First-principles data

SrB6 (space group Pm-3m), K(Sr), 1 in 8 by rev-vdW-DF2 => calculated highest occupied to lowest unoccupied eigenvalue gap 0.000 eV
NbVW2 (space group F-43m), neutral v(V), 32-atom cell by TM => DOS near E_F (about ±0.4 eV) 0.839 states/eV per atom
CaTaIr(101) surface (space group P4/nmm), 11.2 Å film by DFT (PBEsol) => DOS near E_F (about ±0.2 eV) 0.941 states/eV per atom
LuAgSn, (10-10)-oriented slab, about 8 Å thick by DFT (PBEsol) => DOS near E_F (about ±0.2 eV) 0.672 states/eV per atom
Ir2Cu3Al5 (space group C2/m), Ag(Cu) (10-fold site), 1 in 12 by r2SCAN+SOC => DOS near E_F (about ±0.4 eV) 0.307 states/eV per atom
WMo2S5Te (space group P3m1), neutral Mo(W), 63-atom cell, from the pure elements by r2SCAN+rVV10 => formation enthalpy -0.26 eV
Cd4ZnTe5 (space group Cm), neutral V(Cd) (site 1 of 4), 30-atom cell by vdW-DF => calculated width of the largest electronic gap close to E_F 0.979 eV, calculated highest occupied to lowest unoccupied eigenvalue gap 0.000 eV [measured: Cd0.8Zn0.2Te (alloy, F-43m): optical gap 1.57 eV (300 K, transmission cut-on energy, optical transmission)]
LiSb3O4Cl2(110) surface (space group Amm2), 3.7 Å film by r2SCAN+rVV10 => calculated energy gap 3.38 eV
RbFeO6I (space group P312) by r2SCAN+rVV10 (remark: doubtful) => directionally averaged hole effective mass (harmonic mean) 3.551 m_e
Ba2InO4(001) surface (space group I4/mmm), 13.2 Å film by r2SCAN meta-GGA => surface energy σ 0.56 J m⁻²
BaPbSn2O6 (space group Pmm2), La(Ba), 1 in 4 by r2SCAN+rVV10 => energy of substitution -0.63 eV
MoRu4Co(11-20) surface (space group P-6m2), 8.1 Å film by r2SCAN meta-GGA => calculated energy gap 0.00 eV
WRh2Cu (space group I4/mmm), (100) surface, 7.7 Å film by WC (remark: doubtful: it includes the strain energy of another functional's geometry) => surface energy σ 3.05 J m⁻²
Au5Ag4Zn (space group P4/mmm) by DFT (PBEsol) => compression modulus 146 GPa
Cu7Zn (space group Fm-3m), neutral C(i), 32-atom cell by rev-vdW-DF2 => DOS near E_F (about ±0.4 eV) 0.293 states/eV per atom
CaRhSn2, (001) film, about 15 Å thick, with In for the outermost Sn by SCAN+rVV10 (remark: doubtful) => DOS near E_F (about ±0.2 eV) 0.479 states/eV per atom
Ta3W4Mo(110) surface (space group P4/mmm), 6.8 Å film by r2SCAN meta-GGA => E_vac − E_F 4.79 eV
NbNiAl2(100) surface (space group I-4m2), 5.7 Å film by DFT (PBEsol) => surface energy σ 2.09 J m⁻²
HfPdTe4 (space group P-3m1), Cl(Te) (next to 3 Pd), 1 in 16 by OFR2 (remark: doubtful: it includes the strain energy of another functional's geometry) => energy of substitution -0.33 eV
Ba3CaSn2Sb4 (space group C2) by PET-MAD-S 1.6 (machine-learned potential) => compression modulus 32 GPa
CdInGaO4 (space group Cm), H(O) (next to 2 Cd, 1 Ga and 1 In), 1 in 16 by r2SCAN meta-GGA => energy of substitution 3.64 eV
Zn3SSe2(100) surface (space group I-4m2), 7.8 Å film by HLE16 => electron affinity 4.26 eV
AlBAs2 (space group R3m), neutral As(Al) (site 2 of 2), 72-atom cell by HSE06 hybrid DFT => calculated width of the largest electronic gap close to E_F 1.061 eV, calculated highest occupied to lowest unoccupied eigenvalue gap 1.061 eV
In3SnBi(110) surface (space group C2/m), 8.3 Å film by HSE06 hybrid DFT => E_vac − E_F 3.92 eV
tetragonal scheelite BiVO4 (space group I41/a), P substituting for Bi, 1 in 4 by HSE06 hybrid DFT => energy of substitution 0.18 eV
Al6P3AsSb2 (space group P3m1), neutral P(Al) (site 1 of 6), 48-atom cell, from the pure elements by TPSS (remark: doubtful: it includes the strain energy of another functional's geometry) => formation enthalpy 1.32 eV
Hf2Zr2SO5 (space group P1) by MACE-MPA-0 (machine-learned potential) => θ_D^el 358.8 K
TaWMo(110) surface (space group I4mm), 13.5 Å film by r2SCAN+SOC => calculated energy gap 0.00 eV
MgCuMn3O8 (space group C2/m), vanadium at the Mn position (site 1 of 2), 1 in 6 by DFT (PBEsol) (remark: doubtful) => DOS near E_F (about ±0.4 eV) 0.300 states/eV per atom, spin polarisation in the vicinity of the Fermi level 7.32 %, net spin magnetic moment per cell 12.4 μB, largest on-site spin moment 3.313 μB
Zr2ZnC, (001) film, about 9 Å thick (on the ordered crystal's own axes), with Hg for the outermost Zn by r2SCAN meta-GGA => E_vac − E_F 3.95 eV
WPt5 (space group R32) by HSE06 hybrid DFT => DOS near E_F (about ±0.2 eV) 0.602 states/eV per atom
Zr2Zn3 (space group P4/mbm) by r2SCAN meta-GGA => DOS near E_F (about ±0.2 eV) 0.325 states/eV per atom